Simulation summary

Within GGA-PBEsol, ordered Ta0.75Nb0.25B (#221) is found to have a theoretical band-gap energy of 0.00 eV. Within GGA-PBEsol, a neutral Si vacancy (site 4 of 6) in GeSi6C (#25) (32-site supercell, all Δμ = 0 relative to the elemental phases) is found to have a defect formation enthalpy ΔHf of 2.16 eV. Within r²SCAN, a neutral Pd vacancy (site 4 of 7) in Pd13Ni2 (#2) (supercell size: 30 atoms, chemical potential limit: Ni-rich) is found to have a defect formation enthalpy ΔHf of 1.33 eV. The (100) surface of Ca3RhCu (Pmmn) (12.6 Å film) was studied in PET-OMAD-S (machine-learned potential), where its surface energy γ equals 0.81 J m⁻². Within HSE, a neutral Al interstitial in Ga2Al3BAs6 (#8) (72-atom host supercell) is found to have a theoretical max. energy gap near EF of 0.814 eV, a theoretical E_LUMO − E_HOMO of 0.814 eV, a M_tot per cell of 1 μ_B and a maximum local spin moment of 0.077 μ_B. a (11-20)-oriented NiAs-type scandium monotelluride surface (14.1-Å-thick slab) was studied in HSE, where its WF equals 3.26 eV. Within r²SCAN, a B atom occupying a C lattice site (next to 1 Mo and 1 W) in La2WMoC3 (#8) (16.7% B-doped) is found to have a unit cell dimension a of 12.69 Å, a b of 3.457 Å, a lattice parameter c of 6.032 Å, a mean dopant-site bond length (CN = 2) of 2.153 Å and a relative change in volume per atom of 2.021 %. Within GGA-PBEsol, K2Mg2CuAgSe4 (#2) is found to have a θD from elastic constants of 139.7 K. Within HSE, YMo2W2Cu3O12 (C2/m) is found to have an atomic volume of 11.0 Å^3/atom. Within GGA-PBEsol, a (11-20)-oriented Rb3K2AgSb2 surface (#166) (9.1-Å-thick slab) is found to have a surface energy γ of 0.33 J m⁻². A Cd atom occupying an Ag lattice site (site 1 of 2) in Ag2InAlTe4 (#82) (1 out of 10) was studied in r²SCAN+rVV10, where its theoretical max. energy gap near EF equals 0.979 eV and its theoretical E_LUMO − E_HOMO equals 0.000 eV. Within vdW-DF3-opt1, a S atom occupying a Se lattice site (next to 3 Ta) in ZrTaSe4 (#164) (1 out of 16) is found to have a near-Fermi-level density of states (DOS, window half-width ≈ 0.4 eV) of 0.386 states/eV per atom. Within LDA, a neutral Ga-on-Sb antisite (site 5 of 5) in ordered Ga0.8Al0.2Sb (#8) (30-site supercell, all Δμ = 0 relative to the elemental phases) (remark: doubtful: it includes the strain energy of another functional's geometry) is found to have a defect formation enthalpy ΔHf of 1.19 eV. Within SevenNet-l3i5+D3(BJ) (machine-learned potential), a (110)-oriented MgBeSe2 surface (#122) (10.0-Å-thick slab) is found to have a surface energy γ of 0.70 J m⁻². Within HSE, Ga substituting for Zn (site 1 of 4) in Ta3MoZn8 (P3m1) (1 in 24) is found to have a near-Fermi-level density of states (DOS, window half-width ≈ 0.4 eV) of 0.270 states/eV per atom. A neutral Bi vacancy (site 1 of 3) in ScBi3S6 (#11) (40-site supercell, all Δμ = 0 relative to the elemental phases) was studied in MS-B86bl (remark: doubtful: it includes the strain energy of another functional's geometry), where its defect formation enthalpy ΔHf equals 2.03 eV.